First-principles data

We ran HSE06 hybrid DFT on A15 Mo3Sn (Pm-3n) (-0.8% (110) biaxial strain) and found that its DOS within ~0.2 eV of E_F is 0.472 states/eV per atom, its energy difference ΔE with respect to the unstrained lattice is 2.773 meV per atom and its mean in-plane stress (negative in compression) is -3.409 GPa.

We ran HSE06 hybrid DFT on Rh7Ga (Fm-3m) (+0.8% strain applied along the [001] axis) and found that its DOS within ~0.2 eV of E_F is 0.807 states/eV per atom, its energy difference ΔE with respect to the unstrained lattice is 0.683 meV per atom and its uniaxial stress σ (positive in tension) is 2.021 GPa.

When Hf2TaNbGe2 (P-4m2) is calculated with optB86b-vdW, the DOS within ~0.2 eV of E_F is 0.376 states/eV per atom.

We ran DFT-LDA on ScRhPtZn (F-43m) and found that its DOS within ~0.2 eV of E_F is 0.432 states/eV per atom and its Fermi velocity averaged over the Fermi surface is 3.807 10⁵ m/s.

When Y2LaSi6 (P6/mmm) (with the lattice vectors of Ca2LaSi6) is calculated with r2SCAN meta-GGA (remark: doubtful), the DOS within ~0.2 eV of E_F is 0.550 states/eV per atom.

We ran PBEsol+D3(BJ) on Si7C (P-4m2) (at a pressure of 10 GPa) and found that its DOS within ~0.2 eV of E_F is 0.067 states/eV per atom.

When InScO2 (R-3m) is calculated with HSE06 hybrid DFT, the DOS within ~0.2 eV of E_F is 0.175 states/eV per atom and the Fermi velocity averaged over the Fermi surface is 3.785 10⁵ m/s.

When NiAg8 (I4/mmm) is calculated with DFT-LDA, the DOS within ~0.2 eV of E_F is 0.342 states/eV per atom.

We ran optB88-vdW on TiMo2 (Cmcm) and found that its DOS within ~0.2 eV of E_F is 0.848 states/eV per atom.

When A15 Fe (Pm-3n) (+1.2% (001) biaxial strain) is calculated with optB86b-vdW, the DOS within ~0.2 eV of E_F is 1.172 states/eV per atom, the spin polarization P close to the Fermi level is -17.01 % and the maximum local spin moment is 2.364 μ_B. When unstrained Fe (γ, Fm-3m) is measured, the ordered moment is 0.7 μB (for Fe, neutron diffraction).

We ran HSE06 hybrid DFT on Zr2Al (P6_3/mmc) (with the lattice vectors of Ti2Al) and found that its DOS within ~0.2 eV of E_F is 0.628 states/eV per atom.

We ran HISS on Ga5N2AsSb2 (Cm) and found that its DOS within ~0.2 eV of E_F is 0.073 states/eV per atom.

We ran optB88-vdW on AuIn2Cu2Sb (R-3m) and found that its DOS within ~0.2 eV of E_F is 0.316 states/eV per atom.

When Pt2Te (P6_3/mmc) (+1.5% strain applied along the [1-100] axis) is calculated with r2SCAN meta-GGA, the DOS within ~0.2 eV of E_F is 0.466 states/eV per atom, the energy difference ΔE with respect to the unstrained lattice is 1.419 meV per atom and the uniaxial stress σ (positive in tension) is 1.510 GPa.

We ran DFT-LDA on TiRuNiAl (P4mm) and found that its DOS within ~0.2 eV of E_F is 0.363 states/eV per atom and its Fermi velocity averaged over the Fermi surface is 3.767 10⁵ m/s.

When Ag2HgSiSe3Te (Cm) (+1.5% (001) biaxial strain) is calculated with DFT (PBEsol), the DOS within ~0.2 eV of E_F is 0.070 states/eV per atom, the energy difference ΔE with respect to the unstrained lattice is 1.467 meV per atom and the mean in-plane stress (negative in compression) is 0.587 GPa.